Calculated properties

When a Si atom (bonded to 4 C at 1.85 to 1.90 Å; 3.6 Å from the defect's centre; 5.8 Å into the 4H-SiC from the interface at the Si face (0001) of 4H-SiC) at interstitial H (charge -1; 7.0 Å into the 4H-SiC from the interface at the C face (000-1) of 4H-SiC) in a stack of polar-face SiO<sub>2</sub>/4H-SiC interface model 3 is calculated with r²SCAN ΔSCF on HSE06 geometries (remark: atoms' shifts narrowly missed their lab check; one small model of the interface; the frozen core made Si's shifts 12% too large in test molecules), the core-level Si 2p binding-energy shift (relative to the same atom without the defect) is -0.41 eV.
We ran CCSD(T)//ωB97X-D3(BJ) on the gas-phase ligand exchange InCl3 + SiH2I2 → InCl2I + SiH2ClI (remark: not checked against measurements; its basis overbinds saddles with such heavy atoms, so the barrier is probably too low) and found that its activation enthalpy at 298 K (from separated reactants, singlet path) is 19.3 kJ/mol.
We ran r²SCAN+rVV10 on one triplet O2 molecule in a-CaMgSi<sub>2</sub>O<sub>6</sub> (at one cell's bottleneck, in a ring of 2 Ca, 1 Mg, 4 Si and 7 O atoms, centred 2.2 Å from the nearest atom of the undisturbed glass, closest contact O to O 2.40 Å) (remark: a learned potential made the glass; bonds of the glass change; the search can miss sites where the gas takes an electron or reacts) and found that its length of the hop over the barrier is 7.0 Å, its largest net move of an atom of the glass in the hop over the barrier is 0.1 Å, its barrier of that single hop from its shallower side (at coarser settings) is 1.23 eV and its barrier of that single hop from its deeper side (at coarser settings) is 1.31 eV.
When a Zn atom (bonded to 4 O; 2.36 Å from the defect) at interstitial H (charge -1; as a hydroxyl; nearest metals Zn at 2.2 Å, Zn at 2.4 Å, Ga at 2.5 Å, Ga at 3.0 Å and Ga at 3.0 Å) in gallium zinc oxide (amorphous, 1 Ga per 1 Zn) is calculated with DFT-r2SCAN (remark: not checked against measurements; a learned potential made the glass; metals trap two of the electrons; includes a lasting rearrangement of the glass; without the cell's charged background, about 0.2 eV higher per unit of positive charge; with the core hole its sign may differ), the initial-state Zn 1s binding-energy shift (relative to its element's mean in the defect-free film) is -0.17 eV and the initial-state Zn 1s binding-energy shift (relative to the same atom without the defect) is -0.07 eV.
When a silicon antisite on the carbon site next to scandium replacing silicon (SiC–ScSi) in 4H-SiC (4H polytype, charge 0, spin 1/2, on the quasi-cubic site of C and the quasi-cubic site of Si, about C3v symmetry, nucleus: Sc with 4 C at 2.07 to 2.28 Å and 4 Si at 2.53 to 2.63 Å, part of the defect, 2.53 Å from the atom with the most spin) is calculated with r²SCAN on HSE06 geometries (remark: transition-metal guests' couplings missed their lab check), the isotropic ⁴⁵Sc hyperfine coupling a is 68.6 MHz and the axial ⁴⁵Sc hyperfine coupling b (A∥ = a + 2b) is 27.9 MHz.
When Nb on Zr's site next to interstitial F in monoclinic ZrO2 (P21/c) (charge +1, spin 1/2, about C1 symmetry, nucleus: Zr with 7 O at 2.07 to 2.26 Å, 2.2 Å from the atom with the most spin) is calculated with r²SCAN on HSE06 geometries (remark: a lower, rearranged state exists; the isotropic part lacks core polarization; in a test radical the isotropic part was over 25% off the all-electron value), the axial ⁹¹Zr hyperfine coupling b (A∥ = a + 2b) is 0.56 MHz.
We ran PBE0-D3(BJ)/SMD//B3LYP-D4 on H<sub>3</sub>O⁺-mediated Ge–O bond hydrolysis in GeH(SiH<sub>3</sub>)<sub>2</sub>–OH (SiGe cluster model) in aqueous solution (associative attack at 1 molar etchant, with 3 more water molecules included explicitly) (remark: this method missed its lab check) and found that its Gibbs energy barrier at 25 °C (largest rise from the reactants or any minimum reached first) is 27.4 kJ/mol and its log10 of the Eyring rate per bond in s⁻¹ (25 °C, 1 mol/L of etchant) is 8.0.
We ran LAK ΔSCF on r²SCAN geometries on an In atom (with a share of the trapped electrons; neighbours O at 2.18, 2.21, 2.24 and 2.34 Å; nearest metal Zn at 2.72 Å; 3.32 Å from the defect) at interstitial H (charge -1; as a hydroxyl; nearest metals Zn at 2.5 Å, Zn at 2.6 Å, Zn at 2.7 Å, In at 2.9 Å and Zn at 3.2 Å) in amorphous In-Zn oxide (In:Zn = 1:1) (remark: not checked against measurements; a learned potential made the glass; it may ionize in a larger cell; metals trap two of the electrons, and in HSE06 such forms are almost never as stable as charge +1; without the cell's charged background, about 0.2 eV higher per unit of positive charge) and found that its core-level In 3d binding-energy shift (relative to its element's mean in the defect-free film) is -0.53 eV.